Calculated properties

Formula  Symmetry  System  Functional  Remark  Result
corundum (aluminum(III) oxide)  -  complex of a calcium-for-aluminum substitution and hydrogen in an interstitial position (Ca_{Al}–Hᵢ), charge 0, atom: O with 1 H at 0.98 Å, 3 Al at 1.91 to 2.14 Å and 1 Ca at 2.37 Å, 1.0 Å from the defect  PBEsol ΔSCF on r2SCAN geometries  such values missed their lab check  core-level O 1s binding-energy shift (relative to the perfect crystal) 1.79 eV
interstitial H in amorphous In-W oxide (In:W = 5:1)  -  mean over sites  HISS + transition-state theory with r2SCAN prefactors  a learned potential made the glass; not checked against measurements; in r2SCAN it would probably ionise first at some sites  log10 of the lowest-barrier hop's rate per second (charge -1, from H on metal to a hydroxyl, at 100 °C) -1.8; log10 of the lowest-barrier hop's rate per second (charge -1, from H on metal to a hydroxyl, at 250 °C) 2.5; log10 of the lowest-barrier hop's rate per second (charge -1, from H on metal to a hydroxyl, at 400 °C) 4.8
a-Si₃N₄ with 4.3 NH₂ sites/nm² and 4.3 NH sites/nm²  -  band of the symmetric N-C stretch of CH3 bonded to N (the lower in wavenumber of 2 such; one mode per cell) at the reacting site after the step N-H* + Hf(NMe2)4 → N-Hf(NMe2)3* + HNMe2, 1.2 nm² surface cell  r2SCAN+rVV10  not checked against measurements; one small patch, and a learned potential made the glass; the product may have lower forms  infrared intensity (per cell, field normal to the surface) 2.7 km/mol
clean Si(111)(2×2), adatom–rest-atom model  -  Cl atom (bonded to Si of the surface) of reacted MoO2Cl2 (split into ClMoO2 (on Si) and Cl (on Si)), adsorbed at a surface density of 0.65 × 10¹⁴ per cm²  HSE06 ΔSCF on r2SCAN+rVV10 geometries  not checked against measurements; the real surface's full reconstruction is left out; other products may be lower; less sure, as electrons probably drifted into a level that the hole pulls down  core-level Cl 2p3/2 binding-energy shift (relative to Cl bonded to Mo in gaseous MoO2Cl2) -2.90 eV
reactant complex of the gas-phase reaction Hf(CH3O)3Cp + SiH(OSiH3)3 → Hf(Si(OSiH3)3)(CH3O)3 + CpH  -  singlet; second reactant: a molecular model of a hydride; surface modeled: silica  PW6B95-D3(BJ)//ωB97X-D3(BJ)  not checked against measurements  enthalpy at 298 K relative to the separated reactants -57.7 kJ/mol
FE KNbO₃ (tetragonal, P4mm, (001) orientation) between the Ru-terminated faces of two RuAl(001) electrodes shorted together  -  16 cation planes thick, ending in NbO₂ below and KO above, CsCl-type RuAl strained to fit the film, abrupt single-domain model, polarized away from the top interface  spin-polarized r2SCAN+rVV10 on geometries relaxed without spin  the same calculation in HSE06 missed its lab check; the electrode is strained by up to 5.8%; sensitive to the k-mesh; carriers spilled into the film in r2SCAN+rVV10, so barriers and fields reflect a pinned band edge, not the interface  electron barrier (interface that the polarization points away from) 0.10 eV; electron barrier (interface that the polarization points toward) -0.37 eV; hole barrier (interface that the polarization points away from) 1.88 eV; hole barrier (interface that the polarization points toward) 2.35 eV
amorphous SiO₂ with 4.1 OH/nm²  -  band of the Si-O stretch of OH bonded to Si (mixed with the motion of the slab's own bonds; bend of OH bonded to Si; the higher in wavenumber of 2 such; one mode per cell) at the reacting site after the step O-H* + O-Si(nPr)Cl2* → (O)2Si(nPr)Cl* + HCl (earlier: Si(nPr)Cl3 binds at O-H and loses Cl as HCl), 1.5 nm² surface cell  rev-vdW-DF2  such values missed their lab check in r2SCAN+rVV10; one small patch, and a learned potential made the glass; the product may have lower forms  harmonic wavenumber 1010 cm-1
the reaction Co(acac)3* → Co(acac)2* + acac* on Co(0001)  -  acac: acetylacetonate  RPBE//rev-vdW-DF2  close to its periodic image, so may depend on the cell's size; it probably has a faster way to split; no saddle, and the path may rise further  energy of the proposed path's top relative to the gas-phase reactant 2.11 eV
H:Si₀.₅Ge₀.₅(100)-2×1 with both atoms of every dimer singly H-terminated  -  gain peak (mostly the antisymmetric C-H stretch of CH3 bonded to C) in the infrared difference spectrum (after less before, reacting groups only, field normal to the surface, 20 cm-1 line width) of the step Si-H* + Hf(NEtMe)4 → Si-Hf(NEtMe)3* + HNEtMe, 1.2 nm² surface cell  r2SCAN+rVV10  one random arrangement of the alloy; the product may have lower forms  harmonic wavenumber 3091 cm-1
AbbA CaB-stacked HfSSe/GaSe heterobilayer with HfSSe on top, ordered Se-Hf-S from the bottom  -  site letters run upward, cations lowercase and anions uppercase, layers constrained to equal in-plane lattice constants  optB86b-vdW  not checked against measurements; sensitive to the choice of valence shells  energy relative to AbbA BcA stacking 11.72 meV per unit cell; interlayer spacing between the facing atomic planes 3.210 Å
gaseous iPrCp  -  name: isopropylcyclopentadienyl radical  binary-encounter-Bethe (BEB) theory on G0W0 levels//ωB97X-D3(BJ)  not checked against measurements  total electron-impact ionization cross section at 10 eV 0.571 Å²; total electron-impact ionization cross section at 12 eV 1.21 Å²; total electron-impact ionization cross section at 15 eV 3.34 Å²; total electron-impact ionization cross section at 20 eV 7.86 Å²; total electron-impact ionization cross section at 30 eV 14.5 Å²; total electron-impact ionization cross section at 50 eV 19.8 Å²
monoclinic hafnium(IV) oxide  P2₁/c, #14  tin-for-hafnium substitution (Sn_{Hf}), charge state -2  r2SCAN + T-matrix  not checked against measurements; the defect's scattering is probably a little low; a charged defect's resonance can depend on the cell's size; the host's anharmonic force constants fit less well than usual  lowest resonant phonon-scattering frequency (sharp or broad, from the scattering phase shifts) 5.6 THz